First-principles data

Compound & Space group & Case & Theory & Result \\
\hline
LiAlC & F-43m & temperature: 300, carriers: electrons, doping: 19 & r²SCAN & calculated E$_g$ of the input bands 1.18 eV \\
Sc$_2$HfN$_3$ & P$\bar{3}$m1 & - & r²SCAN & cell volume per atom 11 Å³ per atom \\